First-principles data

Formula; Space group; Case; Theory; Remark; Result
ordered Mg0.5Zn0.5O(100); P-4m2; 8.1 Å slab; LDA; -; VBM depth below vacuum 5.82 eV
Ti2W2C3; R3m; Nb substituting for Ti (3-fold site), 1 in 8; r2SCAN; -; substitution energy 0.32 eV
Hf2PtNiSi2; R3m; -; TASK; -; hole effective mass (harmonic mean over directions) 0.553 m_e
TaNb4Ga3(101); I4/mcm; 4.5 Å slab; r2SCAN; doubtful: the average over energy may be far from the value at the Fermi level itself, and can even change the other way; D(E) averaged from about 0.2 eV below to about 0.2 eV above E_F 0.757 states/eV per atom
VCo6Ge; P4/mmm; -; r2SCAN; doubtful; "unit-cell parameter a 3.543 Å; c lattice constant 7.258 Å"
CaZn4Al2; I4/mmm; Ga_Al, sublattice concentration 1/8; LDA; -; D(E) averaged from about 0.4 eV below to about 0.4 eV above E_F 0.389 states/eV per atom
KBaSb; F-43m; -; r2SCAN; -; volume 46.7 Å^3/atom
ordered BeZn2Se0.5Te2.5; Cm; neutral V_Zn (site 3 of 4), 36-atom simulation cell, with respect to the elemental phases; PET-OMAD-S (machine-learned potential); -; E_form 1.80 eV